## HfGeSi2O8 [P3m1], under 1.5 GPa
PBEsol results
hole effective mass (harmonic mean over directions): 1.720 m0

## Cs2S3 [Cmc21]
r2SCAN+D3(BJ) results
hole effective mass (harmonic mean over directions): 3.754 m0

## Tl6SiGeF14 [Cmmm], under 1.5 GPa
revPBE results
remark: doubtful
hole effective mass (harmonic mean over directions): 1.135 m0

## NaFeSn2O6 [C2/c], +1.6% biaxial strain in the (001) plane, other dimensions held
r2SCAN results
remark: not the ground state; doubtful
hole effective mass (harmonic mean over directions): 2.962 m0